Relaxed structures from a DFT study of an O vacancy holding one H in amorphous In-Ga-Zn oxide (In:Ga:Zn = 3:1:1)

They can include metastable forms and reference structures, such as a clean host or a free molecule. Learned potentials proposed many of the starting structures, and made any amorphous part.

A periodic cell (Ga14HIn42O97Zn14, charge -1), relaxed in r2SCAN:
168
Lattice="13.0071 0 0 0 13.0071 0 0 0 13.0071" pbc="T T T"
O 3.174 5.826 0.038
O 2.291 8.562 0.004
O 11.713 0.783 0.307
O 8.124 8.36 0.255
O 3.517 11.49 0.372
O 10.366 5.678 0.478
Ga 5.019 5.999 0.526
Ga 11.655 7.035 0.61
Zn 11.552 10.329 0.607
O 6.943 5.48 0.734
Ga 1.82 6.896 0.666
O 8.903 0.516 0.935
Ga 8.066 2.123 0.871
In 3.265 3.443 0.942
In 12.68 2.462 1.024
O 1.214 3.843 0.999
Zn 8.935 9.994 0.968
In 1.831 10.355 0.993
O 5.418 7.694 1.234
Ga 3.189 0.299 1.305
O 12.16 8.674 1.424
O 1.436 12.667 1.364
O 6.291 2.214 1.471
Ga 5.122 11.026 1.49
Zn 10.555 0.339 1.976
O 4.511 4.796 2.011
In 7.433 7.274 1.981
O 8.647 3.329 2.226
H 6.738 11.303 2.207
O 11.606 11.702 2.176
In 6.583 4.171 2.343
O 4.666 12.693 2.33
O 11.775 3.711 2.392
In 10.086 4.988 2.435
O 1.808 6.705 2.478
O 3.386 1.978 2.59
O 11.926 6.436 2.621
O 4.309 10.066 2.837
In 0.434 5.036 2.922
O 1.116 10.074 2.891
O 9.165 6.771 2.972
Zn 10.169 10.682 3.043
O 0.3 1.605 3.112
Ga 12.347 8.166 3.192
In 5.476 1.428 3.273
In 0.422 12.161 3.25
In 3.517 5.872 3.499
O 6.455 5.991 3.458
O 7.449 8.938 3.489
O 10.388 1.165 3.74
Ga 2.024 1.711 3.846
In 7.51 11.346 3.837
O 2.111 4.257 3.852
O 11.01 9.208 4.048
O 2.245 12.866 4.002
O 7.273 0.494 4.069
In 5.47 8.781 4.146
In 8.631 2.337 4.213
Zn 2.156 9.007 4.172
In 11.841 2.685 4.283
O 6.538 3.166 4.252
In 3.942 11.714 4.337
O 3.673 7.77 4.446
O 9.925 4.093 4.471
In 9.212 8.153 4.516
O 0.355 8.116 4.79
O 9.31 11.446 4.894
O 12.566 4.624 5.024
O 12.41 11.84 5.035
O 5.808 10.716 5.085
O 4.771 0.628 5.176
In 6.323 5.154 5.32
Zn 10.813 12.922 5.329
O 4.229 5.223 5.377
O 2.808 10.366 5.398
O 1.939 2.114 5.643
Ga 10.876 5.175 5.658
O 10.462 6.955 5.742
In 12.365 9.908 5.65
O 6.094 7.408 5.864
In 2.139 4.3 5.957
O 11.836 1.718 6.118
In 6.8 0.793 6.177
O 8.676 1.708 6.22
O 8.585 8.996 6.4
O 1.975 6.339 6.539
In 3.964 7.046 6.56
In 3.589 1.28 6.816
Ga 0.569 7.426 6.758
O 7.061 4.353 7.016
Zn 5.533 10.732 7.048
In 9.082 11.104 7.09
Zn 0.408 1.881 7.194
Ga 7.264 7.917 7.177
O 0.693 9.194 7.158
O 10.989 9.971 7.225
O 3.579 3.454 7.326
O 10.448 4.507 7.339
In 2.401 10.448 7.414
O 7.076 12.07 7.351
O 10.531 12.686 7.394
In 10.294 1.838 7.598
O 0.835 3.908 7.637
In 10.299 7.946 7.634
O 4.061 12.026 7.625
O 5.58 1.612 7.736
O 3.7 8.805 7.754
O 12.277 6.827 7.996
O 8.459 6.835 8.051
O 0.96 11.792 8.143
O 6.326 9.178 8.182
Zn 12.023 11.555 8.153
O 2.015 1.366 8.307
In 5.427 3.926 8.271
O 5.011 6.144 8.256
In 8.518 4.8 8.528
In 12.123 4.565 8.56
O 12.044 2.336 8.882
In 5.602 12.949 9.033
O 9.315 2.921 9.062
In 2.261 3.305 9.057
O 8.831 10.727 9.186
In 4.774 7.888 9.351
Ga 7.231 10.037 9.616
O 10.348 8.371 9.691
In 1.929 12.822 9.703
O 6.935 3.965 9.808
O 4.181 3.388 9.931
O 11.957 11.117 10.055
O 5.912 11.197 10.052
O 2.981 6.95 10.186
In 12.147 7.43 10.313
O 11.902 5.377 10.449
Zn 10.259 10.328 10.426
O 3.913 0.152 10.457
In 8.197 2.052 10.5
O 0.758 8.666 10.532
O 2.239 10.885 10.635
O 6.443 1.049 10.69
O 7.297 8.548 10.685
In 11.76 1.63 10.838
O 1.784 4.207 10.826
Ga 0.428 10.456 10.84
O 9.867 0.775 10.859
O 8.904 5.611 10.887
O 0.559 0.608 11.075
In 3.676 5.194 11.061
O 4.314 9.078 11.066
Ga 2.508 8.424 11.161
In 4.728 1.968 11.442
In 9.102 7.644 11.392
In 4.317 11.214 11.428
O 5.536 6.416 11.645
In 7.055 4.83 11.714
Zn 10.424 4.696 11.819
Zn 0.315 4.65 11.925
O 11.85 3.303 12.145
O 11.051 7.948 12.091
O 8.238 3.097 12.319
O 4.88 3.875 12.437
In 6.05 8.563 12.398
O 9.988 10.791 12.399
Zn 9.743 12.702 12.402
O 0.21 10.811 12.665
Zn 0.317 12.793 12.792
O 0.258 6.368 12.866
O 5.92 10.591 12.907
O 3.359 1.548 12.964

A periodic cell (Ga14HIn42O97Zn14, charge -1), relaxed in HSE06:
168
Lattice="13.0071 0 0 0 13.0071 0 0 0 13.0071" pbc="T T T"
O 3.189 5.857 0.047
O 2.273 8.559 0.017
O 11.752 0.83 0.335
O 8.125 8.338 0.253
O 3.524 11.484 0.368
O 10.39 5.674 0.5
Ga 5.029 5.986 0.535
Ga 11.663 7.035 0.603
Zn 11.552 10.341 0.612
O 6.94 5.456 0.74
Ga 1.824 6.888 0.692
O 8.915 0.533 0.925
Ga 8.058 2.127 0.874
In 12.697 2.503 1.03
In 3.28 3.422 0.973
O 1.247 3.839 1.049
Zn 8.903 9.998 0.961
In 1.835 10.37 0.97
O 5.442 7.681 1.223
Ga 3.197 0.293 1.313
O 12.113 8.665 1.443
O 1.448 12.671 1.36
O 6.295 2.208 1.498
Ga 5.119 11.02 1.484
Zn 10.573 0.361 1.966
O 4.507 4.8 2.028
In 7.44 7.258 1.978
O 8.647 3.328 2.227
H 6.758 11.314 2.206
O 11.611 11.711 2.174
In 6.582 4.159 2.349
O 4.67 12.689 2.331
O 11.778 3.712 2.407
In 10.089 4.985 2.444
O 1.803 6.693 2.494
O 3.391 1.969 2.616
O 11.929 6.416 2.637
O 4.335 10.071 2.844
O 1.15 10.099 2.861
In 0.43 5.03 2.952
O 9.168 6.766 2.969
Zn 10.176 10.683 3.048
O 0.305 1.614 3.138
Ga 12.298 8.138 3.203
In 0.431 12.148 3.237
In 5.478 1.419 3.288
In 3.5 5.868 3.503
O 6.496 5.962 3.459
O 7.44 8.915 3.487
O 10.385 1.171 3.744
In 7.502 11.358 3.842
Ga 2.023 1.689 3.864
O 2.099 4.282 3.892
O 2.241 12.85 4.003
O 7.265 0.493 4.085
O 10.979 9.19 4.06
In 8.628 2.333 4.213
In 5.474 8.792 4.15
Zn 2.157 9.015 4.153
In 11.834 2.678 4.289
O 6.538 3.156 4.25
In 3.947 11.716 4.328
O 3.687 7.769 4.425
O 9.91 4.086 4.472
In 9.184 8.141 4.517
O 0.34 8.136 4.773
O 9.29 11.439 4.898
O 12.533 4.61 5.032
O 12.404 11.815 5.008
O 5.817 10.72 5.077
O 4.768 0.619 5.181
In 6.307 5.144 5.307
Zn 10.816 12.911 5.318
O 4.227 5.233 5.372
O 2.84 10.36 5.388
In 12.338 9.897 5.635
O 1.969 2.116 5.655
Ga 10.853 5.17 5.655
O 10.427 6.946 5.74
O 6.086 7.413 5.857
In 2.165 4.305 5.978
O 11.837 1.724 6.128
In 6.807 0.793 6.187
O 8.678 1.7 6.209
O 8.569 8.983 6.406
O 1.974 6.351 6.523
In 3.962 7.057 6.535
In 3.606 1.289 6.823
Ga 0.577 7.444 6.752
O 7.027 4.359 7.004
Zn 5.552 10.762 7.04
O 0.692 9.215 7.122
In 9.084 11.093 7.085
Zn 0.422 1.903 7.189
Ga 7.243 7.911 7.185
O 10.978 9.951 7.211
O 3.594 3.464 7.341
O 7.091 12.074 7.345
O 10.445 4.548 7.356
In 2.402 10.46 7.385
O 10.539 12.665 7.386
In 10.294 1.798 7.595
In 10.275 7.934 7.622
O 4.068 12.022 7.631
O 5.577 1.596 7.731
O 0.853 3.917 7.652
O 3.651 8.788 7.745
O 8.441 6.82 8.042
O 12.28 6.849 7.977
Zn 12.043 11.522 8.146
O 0.983 11.796 8.139
O 5.004 6.172 8.234
O 6.301 9.171 8.191
O 2.032 1.377 8.317
In 5.423 3.967 8.288
In 12.129 4.573 8.54
In 8.507 4.781 8.476
O 12.012 2.364 8.888
O 9.242 2.878 8.989
In 5.584 12.957 9.043
In 2.284 3.308 9.061
O 8.816 10.717 9.172
In 4.717 7.896 9.324
Ga 7.215 10.038 9.613
O 10.338 8.359 9.674
In 1.928 12.83 9.702
O 6.947 4.018 9.801
O 4.198 3.4 9.939
O 11.974 11.061 10.036
O 5.909 11.21 10.06
O 2.99 6.918 10.208
In 12.144 7.453 10.273
O 11.941 5.402 10.418
Zn 10.254 10.328 10.408
O 3.911 0.154 10.463
In 8.192 2.066 10.495
O 0.774 8.653 10.542
O 6.433 1.081 10.669
O 7.318 8.573 10.705
O 2.233 10.923 10.651
In 11.77 1.659 10.843
O 1.809 4.185 10.829
Ga 0.445 10.445 10.848
O 9.877 0.82 10.877
O 8.926 5.626 10.922
O 0.534 0.596 11.055
In 3.683 5.176 11.097
O 4.299 9.064 11.056
Ga 2.509 8.375 11.191
In 4.724 1.97 11.448
In 9.109 7.653 11.393
In 4.308 11.201 11.422
In 7.088 4.854 11.713
O 5.549 6.394 11.658
Zn 10.469 4.744 11.819
Zn 0.329 4.68 11.886
O 11.877 3.326 12.134
O 11.065 7.918 12.064
O 8.184 3.083 12.311
In 6.056 8.546 12.392
O 9.981 10.794 12.386
Zn 9.708 12.7 12.386
O 4.838 3.86 12.461
O 0.21 10.815 12.664
Zn 0.317 12.803 12.792
O 0.269 6.357 12.893
O 5.906 10.565 12.907
O 3.383 1.54 12.982
